First-principles data

At the r2SCAN+rVV10 level, the band of the bend of NH bonded to two Si (the 2nd highest in wavenumber of 3 such; one mode per cell) at the reacting site after the step N-H* + SiMe2(NMe2)2 → N-SiMe2(NMe2)* + HNMe2 on β-Si₃N₄(0001) with NH₂ and NH coverages of 6.0 and 6.0 nm⁻² (A_cell = 1.5 nm²) (remark: not checked against measurements; the product may have lower forms) shows an IIR per cell (E ⊥ surface) of 0.1 km/mol.
At the r2SCAN+rVV10 level, the band of the twist of SiH2 bonded to C and Ge (mixed with the rock of CH3 bonded to Si; one mode per cell) at the reacting site after the step SiH3CH3(g) → SiH2CH3* + H* (at neighbouring atoms of two dimers in one row (bare Si and bare Ge)) on clean 2×1-reconstructed Si(001) surface (A_cell = 2.4 nm²) (remark: not checked against measurements; this method's intensities are noisy on Si and Ge, and weak ones by twofold or more; the product may have lower forms) shows an IIR per cell (E ⊥ surface) of 0.1 km/mol.